- amorphous In-Ga-Zn oxide (In:Ga:Zn = 1:4:1), O atom (neighbours Ga at 1.82 Å (which has 4 O), Ga at 1.85 Å (4 O), Ga at 1.97 Å (6 O)), defect-free, quenched sample 8, 1 eV broadening, energy scale calibrated to ZnO's measured peak: r2SCAN with half a core hole (remark: not checked against measurements; a learned potential made the glass) O K-edge XAS peak cross-section (1st of 4 peaks) 1.22 Mb, O K-edge absorption cross section at the 2nd of 4 peaks 1.11 Mb, σ<sub>abs</sub> at the 3rd of 4 O K-edge peaks 0.95 Mb, σ<sub>peak</sub> (O K-edge, peak 4 of 4) 0.92 Mb
- amorphous InGaO_x (In/Ga = 2/1), O atom (neighbours Ga at 1.93 Å (which has 5 O), In at 2.13 Å (5 O), In at 2.14 Å (5 O); 2.8 Å from the defect) at an O vacancy (charge 0; the missing O was bonded to 2 In and 1 Ga; nearest metals Ga at 1.7 Å, In at 1.9 Å, In at 2.4 Å, In at 3.0 Å and Ga at 3.1 Å), spectrum broadened by 1 eV, photon energies calibrated using the experimental ZnO peak: LAK with a full core hole on r2SCAN geometries (remark: not checked against measurements; a learned potential made the glass) O K-edge XAS peak cross-section (1st of 4 peaks) 0.83 Mb, O K-edge absorption cross section at the 2nd of 4 peaks 0.63 Mb, σ<sub>abs</sub> at the 3rd of 4 O K-edge peaks 0.72 Mb, σ<sub>peak</sub> (O K-edge, peak 4 of 4) 0.44 Mb
- amorphous InZnO_x (In/Zn = 2/1), O atom (neighbours Zn at 1.88 Å (which has 3 O), In at 2.04 Å (6 O), In at 2.13 Å (5 O)), quenched structure 6, no defects, broadening of 1 eV, energy axis shifted so the ZnO peak matches experiment: r2SCAN with half a core hole (remark: not checked against measurements; a learned potential made the glass) O K-edge XAS peak cross-section (1st of 3 peaks) 1.14 Mb, O K-edge absorption cross section at the 2nd of 3 peaks 0.69 Mb, σ<sub>abs</sub> at the 3rd of 3 O K-edge peaks 0.79 Mb
- amorphous GaZnO_x (Ga/Zn = 5/1), O atom (of a hydroxyl; neighbours Ga at 1.95 Å (which has 4 O), Ga at 1.99 Å (5 O); H at 0.977 Å; 0.98 Å from the defect) at interstitial H (charge +1; as a hydroxyl; nearest metals Ga at 2.5 Å, Ga at 2.5 Å, Zn at 2.6 Å, Zn at 2.9 Å and Ga at 3.1 Å), spectrum broadened by 1 eV, photon energies calibrated using the experimental ZnO peak: r2SCAN with a full core hole (remark: not checked against measurements; a learned potential made the glass) O K-edge XAS peak cross-section (1st of 3 peaks) 1.36 Mb, O K-edge absorption cross section at the 2nd of 3 peaks 1.23 Mb, σ<sub>abs</sub> at the 3rd of 3 O K-edge peaks 1.15 Mb
- amorphous Ga-Zn oxide (Ga:Zn = 1:5), O atom (neighbours Zn at 1.97 Å (which has 3 O), Zn at 1.98 Å (4 O), Zn at 1.98 Å (3 O), Zn at 1.98 Å (4 O); 2.65 Å from the defect) at an O vacancy (charge 0; the missing O was bonded to 4 Zn; nearest metals Zn at 1.5 Å, Zn at 1.8 Å, Zn at 1.9 Å, Zn at 2.5 Å and Zn at 3.3 Å), 1 eV broadening, energy scale calibrated to ZnO's measured peak: r2SCAN with half a core hole (remark: not checked against measurements; a learned potential made the glass) O K-edge XAS peak cross-section (1st of 4 peaks) 0.83 Mb, O K-edge absorption cross section at the 2nd of 4 peaks 1.13 Mb, σ<sub>abs</sub> at the 3rd of 4 O K-edge peaks 0.63 Mb, σ<sub>peak</sub> (O K-edge, peak 4 of 4) 0.51 Mb
- InGaZnO<sub>4</sub> (amorphous, quench rate = 3 K/ps), O atom (neighbours Ga at 1.87 Å (which has 4 O), Zn at 2.09 Å (4 O), In at 2.15 Å (5 O), In at 2.27 Å (6 O); 2.25 Å from the defect) at an O vacancy (charge +2; the missing O was bonded to 2 In, 1 Ga and 1 Zn; nearest metals In at 2.0 Å, Zn at 2.1 Å, Ga at 2.3 Å, In at 2.8 Å and In at 2.8 Å), spectrum broadened by 1 eV, photon energies calibrated using the experimental ZnO peak: LAK with a full core hole on r2SCAN geometries (remark: not checked against measurements; a learned potential made the glass; includes a lasting rearrangement of the glass) O K-edge XAS peak cross-section (1st of 2 peaks) 1.01 Mb, O K-edge absorption cross section at the 2nd of 2 peaks 0.90 Mb
- amorphous InZnO_x (In/Zn = 1/2), O atom (neighbours Zn at 1.93 Å (which has 4 O), In at 2.05 Å (5 O), In at 2.13 Å (6 O); 3.23 Å from the defect) at an O vacancy (charge +2; the missing O was bonded to 3 Zn; nearest metals Zn at 2.1 Å, Zn at 2.2 Å, Zn at 2.8 Å, Zn at 2.8 Å and Zn at 3.2 Å), spectrum broadened by 1 eV, photon energies calibrated using the experimental ZnO peak: r2SCAN with half a core hole (remark: not checked against measurements; a learned potential made the glass) O K-edge XAS peak cross-section (1st of 4 peaks) 0.69 Mb, O K-edge absorption cross section at the 2nd of 4 peaks 0.70 Mb, σ<sub>abs</sub> at the 3rd of 4 O K-edge peaks 1.12 Mb, σ<sub>peak</sub> (O K-edge, peak 4 of 4) 0.57 Mb
- amorphous InGaZnO_x (In/Ga/Zn molar ratio 2/3/1), O atom (neighbours Ga at 1.88 Å (which has 5 O), Ga at 1.97 Å (5 O), In at 2.14 Å (6 O), In at 2.26 Å (6 O)), quenched structure 3, no defects, broadening of 1 eV, energy axis shifted so the ZnO peak matches experiment: r2SCAN with a full core hole (remark: not checked against measurements; a learned potential made the glass) O K-edge XAS peak cross-section (1st of 4 peaks) 1.14 Mb, O K-edge absorption cross section at the 2nd of 4 peaks 0.86 Mb, σ<sub>abs</sub> at the 3rd of 4 O K-edge peaks 0.66 Mb, σ<sub>peak</sub> (O K-edge, peak 4 of 4) 0.47 Mb
- amorphous InGaZnO_x (In/Ga/Zn molar ratio 3/2/1), O atom (neighbours Ga at 1.87 Å (which has 4 O), Zn at 1.91 Å (3 O), In at 2.18 Å (5 O), In at 2.48 Å (6 O); 2.47 Å from the defect) at an O vacancy (charge +2; the missing O was bonded to 2 In, 1 Ga and 1 Zn; nearest metals In at 2.3 Å, In at 2.3 Å, Ga at 2.3 Å, Zn at 2.4 Å and Ga at 3.6 Å), spectrum broadened by 1 eV, photon energies calibrated using the experimental ZnO peak: r2SCAN with a full core hole (remark: not checked against measurements; a learned potential made the glass; includes a lasting rearrangement of the glass) O K-edge XAS peak cross-section (1st of 2 peaks) 1.50 Mb, O K-edge absorption cross section at the 2nd of 2 peaks 0.73 Mb
- amorphous GaZnO_x (Ga/Zn = 1/2), O atom (neighbours Ga at 1.87 Å (which has 4 O), Zn at 1.97 Å (4 O), Zn at 2.00 Å (4 O), Zn at 2.17 Å (4 O)), quenched structure 1, no defects, broadening of 1 eV, energy axis shifted so the ZnO peak matches experiment: LAK with a full core hole on r2SCAN geometries (remark: not checked against measurements; a learned potential made the glass) O K-edge XAS peak cross-section (1st of 3 peaks) 1.24 Mb, O K-edge absorption cross section at the 2nd of 3 peaks 0.64 Mb, σ<sub>abs</sub> at the 3rd of 3 O K-edge peaks 0.49 Mb
- amorphous InGaZnO_x (In/Ga/Zn molar ratio 2/2/1), O atom (neighbours Ga at 1.81 Å (which has 4 O), Ga at 1.95 Å (5 O), Zn at 2.08 Å (5 O)), quenched structure 6, no defects, broadening of 1 eV, energy axis shifted so the ZnO peak matches experiment: LAK with a full core hole on r2SCAN geometries (remark: not checked against measurements; a learned potential made the glass) O K-edge XAS peak cross-section (1st of 3 peaks) 1.18 Mb, O K-edge absorption cross section at the 2nd of 3 peaks 0.70 Mb, σ<sub>abs</sub> at the 3rd of 3 O K-edge peaks 0.55 Mb
- amorphous InZnO_x (In/Zn = 1/3), O atom (neighbours Zn at 1.93 Å (which has 4 O), Zn at 1.98 Å (4 O), Zn at 2.03 Å (4 O), In at 2.25 Å (5 O)), quenched structure 7, no defects, broadening of 1 eV, energy axis shifted so the ZnO peak matches experiment: r2SCAN with half a core hole (remark: not checked against measurements; a learned potential made the glass) O K-edge XAS peak cross-section (1st of 4 peaks) 1.04 Mb, O K-edge absorption cross section at the 2nd of 4 peaks 1.15 Mb, σ<sub>abs</sub> at the 3rd of 4 O K-edge peaks 0.52 Mb, σ<sub>peak</sub> (O K-edge, peak 4 of 4) 0.39 Mb
- amorphous InZnO_x (In/Zn = 1/5), O atom (neighbours Zn at 1.98 Å (which has 4 O), Zn at 1.98 Å (4 O), In at 2.18 Å (6 O), In at 2.18 Å (6 O)), quenched structure 3, no defects, broadening of 1 eV, energy axis shifted so the ZnO peak matches experiment: r2SCAN with half a core hole (remark: not checked against measurements; a learned potential made the glass) O K-edge XAS peak cross-section (1st of 3 peaks) 1.33 Mb, O K-edge absorption cross section at the 2nd of 3 peaks 0.74 Mb, σ<sub>abs</sub> at the 3rd of 3 O K-edge peaks 0.85 Mb
- amorphous form of In<sub>2</sub>O<sub>3</sub>, O atom (neighbours In at 2.07 Å (which has 6 O), In at 2.16 Å (6 O), In at 2.19 Å (6 O), In at 2.28 Å (7 O)), quenched structure 6, no defects, broadening of 1 eV, energy axis shifted so the ZnO peak matches experiment: LAK with a full core hole on r2SCAN geometries (remark: not checked against measurements; a learned potential made the glass) O K-edge XAS peak cross-section (1st of 2 peaks) 1.37 Mb, O K-edge absorption cross section at the 2nd of 2 peaks 0.89 Mb
- amorphous In-Ga-Zn oxide (In:Ga:Zn = 4:2:3), O atom (neighbours Ga at 1.91 Å (which has 4 O), Zn at 2.03 Å (4 O), In at 2.11 Å (4 O), In at 2.22 Å (5 O); 2.43 Å from the defect) at an O vacancy (charge +2; the missing O was bonded to 2 In, 1 Ga and 1 Zn; nearest metals In at 2.0 Å, Zn at 2.3 Å, Ga at 2.3 Å, In at 2.7 Å and In at 3.4 Å), 1 eV broadening, energy scale calibrated to ZnO's measured peak: r2SCAN with a full core hole (remark: not checked against measurements; a learned potential made the glass; the structure isn't a minimum in HSE06) O K-edge XAS peak cross-section (1st of 4 peaks) 0.82 Mb, O K-edge absorption cross section at the 2nd of 4 peaks 0.95 Mb, σ<sub>abs</sub> at the 3rd of 4 O K-edge peaks 0.96 Mb, σ<sub>peak</sub> (O K-edge, peak 4 of 4) 0.52 Mb
- amorphous InGaZnO_x (In/Ga/Zn molar ratio 5/1/6), O atom (neighbours Zn at 2.04 Å (which has 4 O), In at 2.11 Å (6 O), In at 2.30 Å (6 O), In at 2.36 Å (6 O)), quenched structure 7, no defects, broadening of 1 eV, energy axis shifted so the ZnO peak matches experiment: r2SCAN with half a core hole (remark: not checked against measurements; a learned potential made the glass) O K-edge XAS peak cross-section (1st of 2 peaks) 1.39 Mb, O K-edge absorption cross section at the 2nd of 2 peaks 0.81 Mb
- amorphous InZnO_x (In/Zn = 5/1), mean spectrum of 8 random O atoms, quenched structure 3, no defects, broadening of 1 eV, energy axis shifted so the ZnO peak matches experiment: r2SCAN with a full core hole (remark: not checked against measurements; a learned potential made the glass) O K-edge XAS peak cross-section (1st of 2 peaks) 0.92 Mb, O K-edge absorption cross section at the 2nd of 2 peaks 0.71 Mb
- amorphous InGaZnO_x (In/Ga/Zn molar ratio 1/3/6), O atom (of a hydroxyl; neighbours Ga at 1.93 Å (which has 4 O), Zn at 2.09 Å (4 O); H at 0.971 Å; 0.97 Å from the defect) at interstitial H (charge +1; as a hydroxyl; nearest metals Ga at 2.5 Å, Zn at 2.6 Å, In at 3.0 Å, Zn at 3.0 Å and Zn at 3.1 Å), spectrum broadened by 1 eV, photon energies calibrated using the experimental ZnO peak: r2SCAN with half a core hole (remark: not checked against measurements; a learned potential made the glass) absorption cross-section at the only O K-edge peak 1.40 Mb
- amorphous In-Ga-Zn oxide (In:Ga:Zn = 3:1:2), mean spectrum of 56 random O atoms, defect-free, 1 eV broadening, energy scale calibrated to ZnO's measured peak: r2SCAN with a full core hole (remark: not checked against measurements; a learned potential made the glass) absorption cross-section at the only O K-edge peak 0.90 Mb
- amorphous InGaZnO_x (In/Ga/Zn molar ratio 1/3/2), O atom (neighbours Ga at 1.86 Å (which has 4 O), Zn at 2.03 Å (4 O), Zn at 2.11 Å (4 O), In at 2.27 Å (6 O)), quenched structure 8, no defects, broadening of 1 eV, energy axis shifted so the ZnO peak matches experiment: r2SCAN with half a core hole (remark: not checked against measurements; a learned potential made the glass) absorption cross-section at the only O K-edge peak 1.48 Mb
- amorphous In-Ga-Zn oxide (In:Ga:Zn = 2:1:1), O atom (neighbours Zn at 1.98 Å (which has 5 O), In at 2.07 Å (6 O), In at 2.15 Å (7 O), In at 2.28 Å (6 O)), defect-free, quenched sample 8, 1 eV broadening, energy scale calibrated to ZnO's measured peak: r2SCAN with half a core hole (remark: not checked against measurements; a learned potential made the glass) O K-edge XAS peak cross-section (1st of 2 peaks) 1.18 Mb, O K-edge absorption cross section at the 2nd of 2 peaks 0.98 Mb
- amorphous InGaO_x (In/Ga = 1/1), O atom (neighbours Ga at 1.89 Å (which has 5 O), Ga at 1.89 Å (4 O), In at 2.10 Å (5 O)), quenched structure 6, no defects, broadening of 1 eV, energy axis shifted so the ZnO peak matches experiment: r2SCAN with half a core hole (remark: not checked against measurements; a learned potential made the glass) O K-edge XAS peak cross-section (1st of 2 peaks) 1.05 Mb, O K-edge absorption cross section at the 2nd of 2 peaks 1.15 Mb
- amorphous InGaZnO_x (In/Ga/Zn molar ratio 4/1/1), O atom (neighbours In at 2.09 Å (which has 6 O), In at 2.16 Å (5 O), In at 2.18 Å (5 O), In at 2.26 Å (7 O)), defect-free melt-quenched model 7, after rearrangement to a lower-energy configuration, 1 eV broadening, energies calibrated against the measured peak of ZnO: LAK with a full core hole on r2SCAN geometries (remark: not checked against measurements; a learned potential made the glass) O K-edge XAS peak cross-section (1st of 2 peaks) 0.83 Mb, O K-edge absorption cross section at the 2nd of 2 peaks 1.12 Mb
- amorphous InGaZnO_x (In/Ga/Zn molar ratio 10/1/1), O atom (neighbours Ga at 1.89 Å (which has 4 O), In at 2.13 Å (5 O), In at 2.19 Å (6 O)), quenched structure 5, no defects, broadening of 1 eV, energy axis shifted so the ZnO peak matches experiment: LAK with a full core hole on r2SCAN geometries (remark: not checked against measurements; a learned potential made the glass) O K-edge XAS peak cross-section (1st of 3 peaks) 0.92 Mb, O K-edge absorption cross section at the 2nd of 3 peaks 0.90 Mb, σ<sub>abs</sub> at the 3rd of 3 O K-edge peaks 0.38 Mb
- amorphous InGaZnO_x (In/Ga/Zn molar ratio 2/1/3), O atom (neighbours Zn at 1.94 Å (which has 4 O), Ga at 1.99 Å (5 O), Zn at 2.16 Å (5 O), In at 2.27 Å (6 O)), quenched structure 6, no defects, broadening of 1 eV, energy axis shifted so the ZnO peak matches experiment: r2SCAN with a full core hole (remark: not checked against measurements; a learned potential made the glass) O K-edge XAS peak cross-section (1st of 2 peaks) 1.04 Mb, O K-edge absorption cross section at the 2nd of 2 peaks 0.89 Mb
- amorphous InGaZnO_x (In/Ga/Zn molar ratio 1/1/2), O atom (neighbours Zn at 1.95 Å (which has 4 O), Zn at 1.99 Å (5 O), Zn at 2.06 Å (5 O), In at 2.16 Å (6 O)), quenched structure 6, no defects, broadening of 1 eV, energy axis shifted so the ZnO peak matches experiment: LAK with a full core hole on r2SCAN geometries (remark: not checked against measurements; a learned potential made the glass) O K-edge XAS peak cross-section (1st of 4 peaks) 1.12 Mb, O K-edge absorption cross section at the 2nd of 4 peaks 0.58 Mb, σ<sub>abs</sub> at the 3rd of 4 O K-edge peaks 0.68 Mb, σ<sub>peak</sub> (O K-edge, peak 4 of 4) 0.73 Mb
- amorphous In-Ga oxide (In:Ga = 1:2), O atom (of a hydroxyl; neighbours Ga at 1.97 Å (which has 5 O), Ga at 1.99 Å (6 O); H at 0.970 Å; 0.97 Å from the defect) at interstitial H (charge +1; as a hydroxyl; nearest metals Ga at 2.5 Å, Ga at 2.5 Å, Ga at 2.7 Å, Ga at 3.3 Å and Ga at 3.5 Å), 1 eV broadening, energy scale calibrated to ZnO's measured peak: LAK with a full core hole on r2SCAN geometries (remark: not checked against measurements; a learned potential made the glass) O K-edge XAS peak cross-section (1st of 2 peaks) 1.74 Mb, O K-edge absorption cross section at the 2nd of 2 peaks 0.86 Mb
- amorphous In-Ga oxide (In:Ga = 3:1), O atom (neighbours Ga at 1.91 Å (which has 4 O), Ga at 2.07 Å (5 O), In at 2.23 Å (5 O), In at 2.24 Å (7 O)), defect-free, quenched sample 5, 1 eV broadening, energy scale calibrated to ZnO's measured peak: LAK with a full core hole on r2SCAN geometries (remark: not checked against measurements; a learned potential made the glass) O K-edge XAS peak cross-section (1st of 3 peaks) 1.32 Mb, O K-edge absorption cross section at the 2nd of 3 peaks 0.66 Mb, σ<sub>abs</sub> at the 3rd of 3 O K-edge peaks 0.66 Mb